Computed values

We ran HSE06 on r2SCAN geometries on an O atom (bonded to 3 In and 1 Ga; 2.43 Å from the defect) at an O vacancy holding one H (charge -1; as H on metal; the missing O was bonded to 2 In and 1 Ga; nearest metals Ga at 1.9 Å, In at 2.2 Å, In at 2.3 Å, In at 3.0 Å and In at 3.6 Å) in amorphous ternary oxide containing indium and gallium in a mole ratio of 2 to 1 (remark: such values missed their lab check; a learned potential made the glass; it may ionize in a larger cell; metals trap two of the electrons, and in HSE06 such forms are almost never as stable as charge +1; includes a lasting rearrangement of the glass) and found that its ¹⁷O quadrupole coupling constant (C_Q) is -1.80 MHz.
When an O atom (bonded to 1 In and 3 Zn; 2.93 Å from the defect) at an O vacancy with one H 2.9 Å away (charge -1; as H on metal; the missing O was bonded to 1 In and 3 Zn; the metals nearest to the vacant site are Zn at 1.5 Å, Zn at 1.6 Å, Zn at 1.9 Å, In at 2.7 Å and In at 2.9 Å) in amorphous ternary oxide containing indium and zinc in a mole ratio of 1 to 2 is calculated with r²SCAN (remark: such values missed their lab check; a learned potential made the glass; metals trap two of the electrons, and in HSE06 such forms are almost never as stable as charge +1), the ¹⁷O quadrupole coupling constant (C_Q) is 1.28 MHz and the quadrupole asymmetry parameter η is 0.29.
When an O atom (bonded to 2 Ga; 1.65 Å from the defect) at interstitial H (charge +1; as a hydroxyl; nearest metals Ga at 2.4 Å, In at 2.8 Å, Ga at 2.8 Å, In at 3.0 Å and Ga at 3.1 Å) in amorphous ternary oxide containing indium and gallium in a mole ratio of 1 to 2 is calculated with r²SCAN (remark: such values missed their lab check; a learned potential made the glass), the ¹⁷O quadrupole coupling constant (C_Q) is 5.11 MHz and the quadrupole asymmetry parameter η is 0.60.
When an O atom (bonded to 4 Zn at 1.92 to 2.11 Å) in amorphous ternary oxide containing gallium and zinc in a mole ratio of 1 to 2 (defect-free, melt-quenched sample 7) is calculated with HSE06 on r2SCAN geometries (remark: such values missed their lab check; a learned potential made the glass), the ¹⁷O quadrupole coupling constant (C_Q) is 1.75 MHz.